We ran r2SCAN meta-GGA on Ba2Ca(PO4)2 (C2/m) and found that its effective mass of electrons is 0.71 m_0. We ran r2SCAN+U on Cs2LiWF6 (Pmmn) and found that its effective mass of electrons is 0.50 m_0. We ran r2SCAN+U+rVV10 on Fe2SbBr8 (C2/m) and found that its effective mass of electrons is 5.60 m_0. We ran r2SCAN+U on tetragonal perovskite KMnF3 (I4/mcm) and found that its effective mass of electrons is 0.53 m_0. We ran r2SCAN+U on CaCrO3 (P-1) and found that its effective mass of electrons is 5.60 m_0. We ran r2SCAN meta-GGA on ZrPO4 (Cm) and found that its effective mass of electrons is 1.90 m_0. We ran r2SCAN+rVV10 on CsLiSnAs2 (C2/m) and found that its effective mass of electrons is 0.18 m_0. We ran r2SCAN+rVV10 on Cu2Au2Se7 (P-1) and found that its effective mass of electrons is 0.60 m_0. We ran r2SCAN meta-GGA on Ti3O3N2 (Cmcm) and found that its effective mass of electrons is 1.10 m_0. We ran r2SCAN meta-GGA on K2Co3S4 (Fmmm) and found that its effective mass of electrons is 1.20 m_0. We ran r2SCAN meta-GGA on KIF4 (I4/mcm) and found that its effective mass of electrons is 1.10 m_0. We ran r2SCAN meta-GGA on La2ZnRuO6 (R-3) and found that its effective mass of electrons is 2.40 m_0. When InGeF7 (P21) is calculated with r2SCAN meta-GGA, the effective mass of electrons is 0.45 m_0. We ran r2SCAN+rVV10 on K2InPuCl6 (P21/c) and found that its effective mass of electrons is 25.00 m_0. When Sr6CuRu2O12 (C2/m) is calculated with r2SCAN meta-GGA, the effective mass of electrons is 39.00 m_0. We ran r2SCAN meta-GGA on RbY(SeO3)Cl2 (P-1) and found that its effective mass of electrons is 5.90 m_0. We ran r2SCAN+rVV10 on Cs2MnSiS4 (Fddd) and found that its effective mass of electrons is 3.80 m_0. When CePtSb (F-43m) is calculated with r2SCAN+rVV10, the effective mass of electrons is 0.27 m_0. When Rb2Pt(SeO3)2 (C2/m) is calculated with r2SCAN+rVV10, the effective mass of electrons is 2.00 m_0. When Tl2SeI2Br4 (I4/m) is calculated with r2SCAN+rVV10, the effective mass of electrons is 0.50 m_0. When NaGa(NH2)4 (P21/c) is calculated with r2SCAN+rVV10, the effective mass of electrons is 0.44 m_0. When Ge2WF8 (P-1) is calculated with r2SCAN+U+rVV10, the effective mass of electrons is 14.00 m_0. When LiBi3S5 (C2/m) is calculated with r2SCAN meta-GGA, the effective mass of electrons is 0.33 m_0. When C14H21BrO3 (P21) is calculated with r2SCAN+rVV10, the effective mass of electrons is 2.10 m_0. When CH5N5O6PbS (P-1) is calculated with r2SCAN+rVV10, the effective mass of electrons is 8.40 m_0. We ran r2SCAN+rVV10 on CsTlInCl3 (C2/m) and found that its effective mass of electrons is 1.50 m_0. When MnSiO3 (I41/a) is calculated with r2SCAN+U, the effective mass of electrons is 0.42 m_0. When K5LaO4 (Immm) is calculated with r2SCAN meta-GGA, the effective mass of electrons is 0.54 m_0. We ran r2SCAN meta-GGA on SrAl2Si2O8 (C2/c) and found that its effective mass of electrons is 0.48 m_0. We ran r2SCAN+rVV10 on C13H12ClNO2 (P-1) and found that its effective mass of electrons is 7.40 m_0. We ran r2SCAN+U on SrCrF5 (P21/c) and found that its effective mass of electrons is 2.50 m_0. We ran r2SCAN+rVV10 on Cs2TlI5 (I4mm) and found that its effective mass of electrons is 0.32 m_0.